gas-phase dissociative ionization e⁻ + TeCl(OiPr) → Te(OiPr)⁺ + Cl + 2 e⁻ by B2GP-PLYP-D3(BJ)//ωB97X-D3(BJ) (remark: not checked against measurements) -> thermochemical threshold at 0 K 10.63 eV
gas-phase ion-pair formation e⁻ + GeMe2(vinyl) → GeMe(vinyl)⁺ + CH3⁻ + e⁻ by CCSD(T)//ωB97X-D3(BJ) (remark: not checked against measurements) -> thermochemical threshold at 0 K 9.89 eV
gas-phase dissociative ionization e⁻ + BMe(OEt) → B(OEt)⁺ + CH3 + 2 e⁻ by ωB97M-V//ωB97X-D3(BJ) (remark: not checked against measurements) -> thermochemical threshold at 0 K 11.11 eV
the gas-phase dissociative electron attachment e⁻ + GeEt3 → GeEt2⁻ + C2H5 by PBE0-D3(BJ)//ωB97X-D3(BJ) (remark: not checked against measurements) -> thermochemical threshold at 0 K 1.29 eV